First-principles data

TiPt3 (space group P6_3/mmc) / DFT-r2SCAN / Re εr at 633 nm wavelength: 17 / imaginary part of the dielectric function at 633 nm: 42
CmPt2 (space group Fd-3m) / DFT-r2SCAN / Re εr at 633 nm wavelength: 4.4 / imaginary part of the dielectric function at 633 nm: 29
ordered Zr0.5Ti0.5Al (space group P4/mmm) / DFT-r2SCAN / Re εr at 633 nm wavelength: 0.07 / imaginary part of the dielectric function at 633 nm: 17
Sc3P2Te (space group P6_3/mmc) / DFT-r2SCAN / Re εr at 633 nm wavelength: 5.6 / imaginary part of the dielectric function at 633 nm: 7.6
ScPt3Zn2 (space group P-3m1) / DFT-r2SCAN / Re εr at 633 nm wavelength: -8.6 / imaginary part of the dielectric function at 633 nm: 11
Pd8Ga2Sb (space group C2/m) / DFT-r2SCAN / Re εr at 633 nm wavelength: -5.5 / imaginary part of the dielectric function at 633 nm: 16
Sr2Rh4Ge3Sb (space group P-4m2) / DFT-r2SCAN / Re εr at 633 nm wavelength: -7.2 / imaginary part of the dielectric function at 633 nm: 11
La3Zn2Ga (space group P4/mmm) / DFT-r2SCAN / Re εr at 633 nm wavelength: -4.2 / imaginary part of the dielectric function at 633 nm: 22